Calculated properties

We ran r²SCAN+rVV10 on the etch step (*O)3Si(OH) + HCl(g) → (*O)2SiCl(OH) + *OH (HCl breaking the Si-O back bond) on a-SiO2 with 2.1 OSiMe3/nm² and 2.1 OH/nm² (initial d(Si-O) = 1.61, 1.61, 1.62, 1.65 Å at the reacting Si, 1.65 Å bond broken, cell area 1.45 nm²) (remark: one patch of a glass that a learned potential made; one site of one small amorphous model; the reference surface relaxed to a lower form; charges from the smooth valence density) and found that its total Bader charge Q of the gas-derived atoms in the TS structure is -0.04 e and its summed Bader partial charge of the atoms supplied by the gas (after reaction, before product desorption) is -0.08 e.

When the reaction GaMe3 → GaMe2* + Me* (dissociative adsorption) on bare β-Si3N4(0001) (1.50 nm² cell) is calculated with r²SCAN+rVV10 (remark: charges from the smooth valence density), the total Bader charge of the atoms that came from the gas (with the products adsorbed) is -0.03 e.

When the etch step HF(g) → F (on 1 Zr) + H (on 1 O) (HF splitting its H-F bond, starting over Zr and O) on hydroxylated monoclinic ZrO2(-111), with 4.5 bridging OH per nm² (supercell cross-section 1.33 nm²) is calculated with r²SCAN+rVV10 (remark: charges from the smooth valence density), the summed Bader partial charge of the atoms supplied by the gas (after reaction, before product desorption) is -0.10 e.

When the etch step CHF3(g) → CF2 (near the surface, with no covalent bond to it) + F (on 1 Sn) + H (on 1 O) (CHF3 breaking its C-F bond) on bare rutile SnO2(110) (1.29 nm² cell) is calculated with r²SCAN+rVV10 (remark: sensitive to the slab's thickness; charges from the smooth valence density), the total Bader charge Q of the gas-derived atoms in the TS structure is -0.02 e.

We ran r²SCAN+rVV10 on the etch step COF2(g) → COF (on 1 Ga and 1 O) + F (on 2 Zn) (COF2 breaking its C-F bond) on clean amorphous InGaZnO4 surface (supercell cross-section 1.16 nm²) (remark: one patch of a glass that a learned potential made; charges from the smooth valence density) and found that its summed Bader partial charge of the atoms supplied by the gas (after reaction, before product desorption) is -0.20 e.